Formula, Symmetry, Functional, Formation enthalpy [eV atom⁻¹]
chalcopyrite CaGeN2, -, r²SCAN, -0.79
CdMnVO5, Pbam, r²SCAN, -2.11
Fe3Sb, Pm-3n, r²SCAN, 0.11
V4Au5N3, P-6m2, r²SCAN, -0.63
Ti3TaN4, I4/mmm, r²SCAN, -1.74
ZnBe2Te3, P3m1, r2SCAN+rVV10, -0.46
Y3InTe6, Cmc2_1, r²SCAN, -1.33
Na3BaNiBi5, P4/nmm, r2SCAN+rVV10, -0.43